Computed values

Task: estimate the DFT (PBEsol) result for migration of the beryllium interstitial in diamond-cubic germanium (path: the lowest for long-range travel, charge +2) (remark: the same calculation in r2SCAN missed its lab check).
Answer: ΔP_iso, saddle minus orientation-averaged ground state, positive when expanding the crystal -1.2 eV